With ωB97M(2)//PBE0-D3(BJ), we obtain for the gas-phase reaction Sn(NEtMe)2 → SnH(NEtMe) + MeN=CHMe (remark: not checked against measurements) an activation enthalpy at 298 K (one step) of 135.8 kJ/mol.

Calculations on the gas-phase reaction Ge(hmds)2 + H2O → Ge(hmds)(OH) + SiMe3(NHSiMe3) (hmds: bis(trimethylsilyl)amido) with ωB97M-V//PBE0-D3(BJ) (remark: not checked against measurements; the barrier from the reactants' complex may be much higher) yield an activation enthalpy at 298 K (one step, from separated reactants) of 12.7 kJ/mol, a Gibbs energy of activation at 298 K and 1 bar (one step, from separated reactants) of 62 kJ/mol, a Gibbs energy of activation at 500 K and 1 bar (one step, from separated reactants) of 96 kJ/mol and a Gibbs energy of activation at 700 K and 1 bar (one step, from separated reactants) of 129 kJ/mol.

Calculations on the gas-phase reaction BiH2(NH2) → BiH + NH3 with PBE0-D3(BJ) (remark: not checked against measurements; the products need a change of spin) yield an activation enthalpy at 298 K (one step) of 146.9 kJ/mol and an activation entropy at 298 K and 1 bar (one step) of 2 J/(mol K).

Calculations on the gas-phase addition MoO2(acac)2 + H2O → MoO(acac)2(OH)2 (acac: acetylacetonate) with ωB97M-V//ωB97X-D3(BJ) (remark: not checked against measurements) yield an activation enthalpy at 298 K (from separated reactants, singlet path) of 110.8 kJ/mol.